Computed values

According to HISS, substitutional N on the O site in amorphous In-Zn-O (In:Zn = 2:1) (at an O site originally bonded to In at 2.05 Å, In at 2.10 Å, In at 2.20 Å, In at 2.34 Å) (remark: a learned potential made the glass; not checked against measurements, and a related check on crystals missed; one site in one model) has a V_O filling energy per ½N$_2$ (charge 0 vacant, -1 occupied, ε$_F$ at the CBM, negative if energy is released) of 1.56 eV and a V_O filling energy per ½N$_2$ (charge +2 vacant, -1 occupied, ε$_F$ at the CBM, negative if energy is released) of 2.89 eV.
At the HSE06 (relaxed in HSE06) level, substitutional N on the O site in amorphous Ga-Zn-O (Ga:Zn = 1:1) (at an O site originally bonded to Ga at 1.84 Å, Ga at 1.86 Å, Zn at 1.94 Å) (remark: a learned potential made the glass; not checked against measurements, and a related check on crystals missed; one site in one model) shows a V_O filling energy per ½N$_2$ (charge 0 vacant, -1 occupied, ε$_F$ at the CBM, negative if energy is released) of 0.30 eV and a V_O filling energy per ½N$_2$ (charge +2 vacant, -1 occupied, ε$_F$ at the CBM, negative if energy is released) of -0.89 eV.
According to r2SCAN, the N_O defect in a-In-Ga-Zn-O with a cation ratio of In:Ga:Zn = 1:2:1 (at an O site originally bonded to Ga at 1.88 Å, Ga at 1.93 Å, Ga at 1.98 Å) (remark: a learned potential made the glass; not checked against measurements, and a related check on crystals missed; one site in one model; includes a lasting rearrangement of the glass) has a V_O filling energy per ½N$_2$ (charge 0 vacant, -1 occupied, ε$_F$ at the CBM, negative if energy is released) of -0.40 eV and a V_O filling energy per ½N$_2$ (charge +2 vacant, -1 occupied, ε$_F$ at the CBM, negative if energy is released) of 0.48 eV.
At the HISS level, substitutional N at the O site in low-density amorphous InGaZnO$_4$ (ρ = 5.53 g/cm³) (at an O site originally bonded to Ga at 1.85 Å, Zn at 1.87 Å, Zn at 1.97 Å) (remark: a learned potential made the glass; not checked against measurements, and a related check on crystals missed; one site in one model) shows a V_O filling energy per ½N$_2$ (charge 0 vacant, -1 occupied, ε$_F$ at the CBM, negative if energy is released) of 0.42 eV and a V_O filling energy per ½N$_2$ (charge +2 vacant, -1 occupied, ε$_F$ at the CBM, negative if energy is released) of 0.20 eV.
According to HSE06 (relaxed in HSE06), Cl on O's site in amorphous In-Ga-Zn oxide (In:Ga:Zn = 1:3:6) (at an O site originally bonded to Ga at 1.82 Å, Ga at 1.83 Å, Zn at 1.98 Å) (remark: a learned potential made the glass; not checked against measurements; one site in one model) has a V_O filling energy per ½Cl$_2$ (charge 0 vacant, +1 occupied, ε$_F$ at the CBM, negative if energy is released) of -0.52 eV and a V_O filling energy per ½Cl$_2$ (charge +2 vacant, +1 occupied, ε$_F$ at the CBM, negative if energy is released) of -1.95 eV.
At the DD-PBE0 level, Cl_O in a-In$_2$O$_3$ (at an O site originally bonded to In at 2.09 Å, In at 2.14 Å, In at 2.21 Å, In at 2.27 Å) (remark: a learned potential made the glass; not checked against measurements; one site in one model; a lower form of another sort isn't counted) shows a V_O filling energy per ½Cl$_2$ (charge 0 vacant, +1 occupied, ε$_F$ at the CBM, negative if energy is released) of -1.25 eV and a V_O filling energy per ½Cl$_2$ (charge +2 vacant, +1 occupied, ε$_F$ at the CBM, negative if energy is released) of -1.21 eV.
At the HSE06 level, the Cl_O defect in a-In-Ga-Zn-O with a cation ratio of In:Ga:Zn = 3:2:1 (at an O site originally bonded to Zn at 2.01 Å, In at 2.04 Å, In at 2.10 Å) (remark: a learned potential made the glass; not checked against measurements; one site in one model) shows a V_O filling energy per ½Cl$_2$ (charge 0 vacant, +1 occupied, ε$_F$ at the CBM, negative if energy is released) of -1.62 eV and a V_O filling energy per ½Cl$_2$ (charge +2 vacant, +1 occupied, ε$_F$ at the CBM, negative if energy is released) of -1.52 eV.
At the HSE06 (relaxed in HSE06) level, F on O's site in amorphous In-Ga-Zn oxide (In:Ga:Zn = 3:1:2) (at an O site originally bonded to In at 2.08 Å, In at 2.16 Å, In at 2.20 Å, In at 2.28 Å) (remark: a learned potential made the glass; not checked against measurements; one site in one model) shows a V_O filling energy per ½F$_2$ (charge 0 vacant, +1 occupied, ε$_F$ at the CBM, negative if energy is released) of -3.94 eV and a V_O filling energy per ½F$_2$ (charge +2 vacant, +1 occupied, ε$_F$ at the CBM, negative if energy is released) of -4.65 eV.
According to r2SCAN, substitutional F on the O site in amorphous In-Ga-O (In:Ga = 1:2) (at an O site originally bonded to Ga at 1.90 Å, Ga at 1.90 Å, Ga at 1.97 Å, In at 2.54 Å) (remark: a learned potential made the glass; not checked against measurements; one site in one model) has a V_O filling energy per ½F$_2$ (charge 0 vacant, +1 occupied, ε$_F$ at the CBM, negative if energy is released) of -4.96 eV and a V_O filling energy per ½F$_2$ (charge +2 vacant, +1 occupied, ε$_F$ at the CBM, negative if energy is released) of -4.52 eV.
According to r2SCAN, substitutional F on the O site in amorphous In-Ga-O (In:Ga = 3:1) (at an O site originally bonded to Ga at 1.91 Å, In at 2.20 Å, In at 2.21 Å, In at 2.33 Å) (remark: a learned potential made the glass; not checked against measurements; one site in one model) has a V_O filling energy per ½F$_2$ (charge 0 vacant, +1 occupied, ε$_F$ at the CBM, negative if energy is released) of -4.96 eV and a V_O filling energy per ½F$_2$ (charge +2 vacant, +1 occupied, ε$_F$ at the CBM, negative if energy is released) of -3.83 eV.
According to HSE06, the Cl_O defect in a-In-Ga-Zn-O with a cation ratio of In:Ga:Zn = 5:1:6 (at an O site originally bonded to In at 2.14 Å, In at 2.20 Å, In at 2.21 Å) (remark: a learned potential made the glass; not checked against measurements; one site in one model) has a V_O filling energy per ½Cl$_2$ (charge 0 vacant, +1 occupied, ε$_F$ at the CBM, negative if energy is released) of -1.70 eV and a V_O filling energy per ½Cl$_2$ (charge +2 vacant, +1 occupied, ε$_F$ at the CBM, negative if energy is released) of -1.35 eV.
According to HISS, the F_O defect in a-In-Ga-Zn-O with a cation ratio of In:Ga:Zn = 2:1:1 (at an O site originally bonded to Ga at 1.86 Å, Ga at 1.90 Å, In at 2.05 Å) (remark: a learned potential made the glass; not checked against measurements; one site in one model) has a V_O filling energy per ½F$_2$ (charge 0 vacant, +1 occupied, ε$_F$ at the CBM, negative if energy is released) of -4.28 eV and a V_O filling energy per ½F$_2$ (charge +2 vacant, +1 occupied, ε$_F$ at the CBM, negative if energy is released) of -5.02 eV.
According to HSE06 (relaxed in HSE06), substitutional F on the O site in amorphous Ga-Zn-O (Ga:Zn = 2:1) (at an O site originally bonded to Ga at 1.80 Å, Ga at 1.84 Å, Zn at 2.13 Å) (remark: a learned potential made the glass; not checked against measurements; one site in one model) has a V_O filling energy per ½F$_2$ (charge 0 vacant, +1 occupied, ε$_F$ at the CBM, negative if energy is released) of -3.31 eV and a V_O filling energy per ½F$_2$ (charge +2 vacant, +1 occupied, ε$_F$ at the CBM, negative if energy is released) of -4.30 eV.
At the r2SCAN level, substitutional N on the O site in amorphous In-Ga-O (In:Ga = 1:1) (at an O site originally bonded to Ga at 1.84 Å, Ga at 1.85 Å, In at 2.18 Å) (remark: a learned potential made the glass; not checked against measurements, and a related check on crystals missed; one site in one model) shows a V_O filling energy per ½N$_2$ (charge 0 vacant, -1 occupied, ε$_F$ at the CBM, negative if energy is released) of 0.07 eV and a V_O filling energy per ½N$_2$ (charge +2 vacant, -1 occupied, ε$_F$ at the CBM, negative if energy is released) of -0.24 eV.
According to HSE06, the Cl_O defect in a-In-Ga-Zn-O with a cation ratio of In:Ga:Zn = 10:1:1 (at an O site originally bonded to In at 2.01 Å, In at 2.12 Å, In at 2.14 Å) (remark: a learned potential made the glass; not checked against measurements; one site in one model) has a V_O filling energy per ½Cl$_2$ (charge 0 vacant, +1 occupied, ε$_F$ at the CBM, negative if energy is released) of -1.41 eV and a V_O filling energy per ½Cl$_2$ (charge +2 vacant, +1 occupied, ε$_F$ at the CBM, negative if energy is released) of -1.69 eV.
At the DD-PBE0 level, the F_O defect in a-In-Ga-Zn-O with a cation ratio of In:Ga:Zn = 3:1:1 (at an O site originally bonded to In at 2.03 Å, In at 2.06 Å, In at 2.09 Å) (remark: a learned potential made the glass; not checked against measurements; one site in one model) shows a V_O filling energy per ½F$_2$ (charge 0 vacant, +1 occupied, ε$_F$ at the CBM, negative if energy is released) of -4.27 eV and a V_O filling energy per ½F$_2$ (charge +2 vacant, +1 occupied, ε$_F$ at the CBM, negative if energy is released) of -4.71 eV.
At the HSE06 level, F on O's site in amorphous In-Ga-Zn oxide (In:Ga:Zn = 4:2:3) (at an O site originally bonded to Zn at 1.94 Å, In at 2.12 Å, In at 2.24 Å, In at 2.28 Å) (remark: a learned potential made the glass; not checked against measurements; one site in one model) shows a V_O filling energy per ½F$_2$ (charge 0 vacant, +1 occupied, ε$_F$ at the CBM, negative if energy is released) of -4.48 eV and a V_O filling energy per ½F$_2$ (charge +2 vacant, +1 occupied, ε$_F$ at the CBM, negative if energy is released) of -4.51 eV.
According to DD-PBE0, the F_O defect in a-In-Ga-Zn-O with a cation ratio of In:Ga:Zn = 1:1:4 (at an O site originally bonded to Zn at 1.99 Å, Zn at 2.03 Å, Zn at 2.04 Å, Zn at 2.09 Å) (remark: a learned potential made the glass; not checked against measurements; one site in one model) has a V_O filling energy per ½F$_2$ (charge 0 vacant, +1 occupied, ε$_F$ at the CBM, negative if energy is released) of -4.38 eV and a V_O filling energy per ½F$_2$ (charge +2 vacant, +1 occupied, ε$_F$ at the CBM, negative if energy is released) of -5.40 eV.
According to HSE06 (relaxed in HSE06), the F_O defect in a-In-Ga-Zn-O with a cation ratio of In:Ga:Zn = 2:1:2 (at an O site originally bonded to Zn at 1.97 Å, In at 2.04 Å, In at 2.09 Å) (remark: a learned potential made the glass; not checked against measurements; one site in one model) has a V_O filling energy per ½F$_2$ (charge 0 vacant, +1 occupied, ε$_F$ at the CBM, negative if energy is released) of -4.72 eV and a V_O filling energy per ½F$_2$ (charge +2 vacant, +1 occupied, ε$_F$ at the CBM, negative if energy is released) of -5.09 eV.
According to HISS, substitutional F on the O site in amorphous In-Ga-O (In:Ga = 2:1) (at an O site originally bonded to Ga at 1.92 Å, Ga at 1.94 Å, In at 2.06 Å) (remark: a learned potential made the glass; not checked against measurements; one site in one model; includes a lasting rearrangement of the glass) has a V_O filling energy per ½F$_2$ (charge 0 vacant, +1 occupied, ε$_F$ at the CBM, negative if energy is released) of -4.32 eV and a V_O filling energy per ½F$_2$ (charge +2 vacant, +1 occupied, ε$_F$ at the CBM, negative if energy is released) of -4.16 eV.
According to HSE06 (relaxed in HSE06), substitutional Cl on the O site in amorphous In-Zn-O (In:Zn = 1:5) (at an O site originally bonded to Zn at 1.96 Å, Zn at 1.99 Å, Zn at 2.01 Å, Zn at 2.09 Å) (remark: a learned potential made the glass; not checked against measurements; one site in one model) has a V_O filling energy per ½Cl$_2$ (charge 0 vacant, +1 occupied, ε$_F$ at the CBM, negative if energy is released) of -1.80 eV and a V_O filling energy per ½Cl$_2$ (charge +2 vacant, +1 occupied, ε$_F$ at the CBM, negative if energy is released) of -1.23 eV.
At the HISS level, substitutional N on the O site in amorphous In-Zn-O (In:Zn = 1:1) (at an O site originally bonded to Zn at 1.95 Å, In at 2.05 Å, In at 2.11 Å) (remark: a learned potential made the glass; not checked against measurements, and a related check on crystals missed; one site in one model) shows a V_O filling energy per ½N$_2$ (charge 0 vacant, -1 occupied, ε$_F$ at the CBM, negative if energy is released) of 0.52 eV and a V_O filling energy per ½N$_2$ (charge +2 vacant, -1 occupied, ε$_F$ at the CBM, negative if energy is released) of -0.06 eV.
According to HSE06, N on O's site in amorphous Ga2O3 (at an O site originally bonded to Ga at 1.90 Å, Ga at 1.90 Å, Ga at 1.98 Å) (remark: a learned potential made the glass; not checked against measurements, and a related check on crystals missed; one site in one model) has a V_O filling energy per ½N$_2$ (charge 0 vacant, -1 occupied, ε$_F$ at the CBM, negative if energy is released) of -1.21 eV and a V_O filling energy per ½N$_2$ (charge +2 vacant, -1 occupied, ε$_F$ at the CBM, negative if energy is released) of -2.45 eV.
According to HSE06, F on O's site in amorphous In-Zn oxide (In:Zn = 1:3) (at an O site originally bonded to Zn at 2.02 Å, In at 2.11 Å, In at 2.11 Å, In at 2.45 Å) (remark: a learned potential made the glass; not checked against measurements; one site in one model) has a V_O filling energy per ½F$_2$ (charge 0 vacant, +1 occupied, ε$_F$ at the CBM, negative if energy is released) of -4.63 eV and a V_O filling energy per ½F$_2$ (charge +2 vacant, +1 occupied, ε$_F$ at the CBM, negative if energy is released) of -3.70 eV.
At the DD-PBE0 level, substitutional F on the O site in amorphous In-Ga-O (In:Ga = 1:5) (at an O site originally bonded to Ga at 1.87 Å, Ga at 1.94 Å, In at 2.16 Å) (remark: a learned potential made the glass; not checked against measurements; one site in one model) shows a V_O filling energy per ½F$_2$ (charge 0 vacant, +1 occupied, ε$_F$ at the CBM, negative if energy is released) of -3.58 eV and a V_O filling energy per ½F$_2$ (charge +2 vacant, +1 occupied, ε$_F$ at the CBM, negative if energy is released) of -5.45 eV.
At the HISS level, substitutional N on the O site in amorphous In-Zn-O (In:Zn = 5:1) (at an O site originally bonded to Zn at 2.04 Å, In at 2.27 Å, In at 2.32 Å, In at 2.43 Å, In at 2.53 Å) (remark: a learned potential made the glass; not checked against measurements, and a related check on crystals missed; one site in one model) shows a V_O filling energy per ½N$_2$ (charge +2 vacant, -1 occupied, ε$_F$ at the CBM, negative if energy is released) of 0.58 eV.
According to HSE06 (relaxed in HSE06), the Cl_O defect in a-In-Ga-Zn-O with a cation ratio of In:Ga:Zn = 1:1:2 (at an O site originally bonded to Zn at 1.97 Å, Zn at 2.07 Å, In at 2.13 Å, In at 2.29 Å) (remark: a learned potential made the glass; not checked against measurements; one site in one model) has a V_O filling energy per ½Cl$_2$ (charge 0 vacant, +1 occupied, ε$_F$ at the CBM, negative if energy is released) of -1.70 eV and a V_O filling energy per ½Cl$_2$ (charge +2 vacant, +1 occupied, ε$_F$ at the CBM, negative if energy is released) of -2.65 eV.
At the r2SCAN level, the Cl_O defect in a-In-Ga-Zn-O with a cation ratio of In:Ga:Zn = 1:4:1 (at an O site originally bonded to Ga at 1.83 Å, Ga at 1.87 Å, In at 2.25 Å) (remark: a learned potential made the glass; not checked against measurements; one site in one model) shows a V_O filling energy per ½Cl$_2$ (charge 0 vacant, +1 occupied, ε$_F$ at the CBM, negative if energy is released) of -2.47 eV and a V_O filling energy per ½Cl$_2$ (charge +2 vacant, +1 occupied, ε$_F$ at the CBM, negative if energy is released) of -2.82 eV.
At the HSE06 level, substitutional N on the O site in amorphous Ga-Zn-O (Ga:Zn = 1:2) (at an O site originally bonded to Ga at 1.86 Å, Ga at 1.87 Å, Zn at 2.00 Å) (remark: a learned potential made the glass; not checked against measurements, and a related check on crystals missed; one site in one model) shows a V_O filling energy per ½N$_2$ (charge 0 vacant, -1 occupied, ε$_F$ at the CBM, negative if energy is released) of -0.50 eV and a V_O filling energy per ½N$_2$ (charge +2 vacant, -1 occupied, ε$_F$ at the CBM, negative if energy is released) of -1.21 eV.
According to DD-PBE0, the F_O defect in a-In-Ga-Zn-O with a cation ratio of In:Ga:Zn = 2:1:3 (at an O site originally bonded to Zn at 1.85 Å, Zn at 2.10 Å, In at 2.15 Å) (remark: a learned potential made the glass; not checked against measurements; one site in one model) has a V_O filling energy per ½F$_2$ (charge 0 vacant, +1 occupied, ε$_F$ at the CBM, negative if energy is released) of -4.15 eV and a V_O filling energy per ½F$_2$ (charge +2 vacant, +1 occupied, ε$_F$ at the CBM, negative if energy is released) of -4.67 eV.
According to DD-PBE0, substitutional Cl on the O site in amorphous Ga-Zn-O (Ga:Zn = 1:5) (at an O site originally bonded to Zn at 1.90 Å, Zn at 1.95 Å, Zn at 1.99 Å, Zn at 2.06 Å) (remark: a learned potential made the glass; not checked against measurements; one site in one model) has a V_O filling energy per ½Cl$_2$ (charge 0 vacant, +1 occupied, ε$_F$ at the CBM, negative if energy is released) of -1.57 eV and a V_O filling energy per ½Cl$_2$ (charge +2 vacant, +1 occupied, ε$_F$ at the CBM, negative if energy is released) of -3.10 eV.
According to HSE06, the F_O defect in a-In-Ga-Zn-O with a cation ratio of In:Ga:Zn = 1:3:2 (at an O site originally bonded to Ga at 1.85 Å, Ga at 1.87 Å, Ga at 1.89 Å) (remark: a learned potential made the glass; not checked against measurements; one site in one model) has a V_O filling energy per ½F$_2$ (charge 0 vacant, +1 occupied, ε$_F$ at the CBM, negative if energy is released) of -3.18 eV and a V_O filling energy per ½F$_2$ (charge +2 vacant, +1 occupied, ε$_F$ at the CBM, negative if energy is released) of -2.91 eV.